Calculated properties

gallium(III) nitride, Sr-for-Ga substitution (Sr_Ga), q = 0, S = 1/2, approximate Cs symmetry by PBEsol on HSE06 geometries -> summed spin population Σρ(Ga) 0.00 electrons, summed spin population Σρ(N) 0.95 electrons, summed spin population Σρ(Sr) 0.04 electrons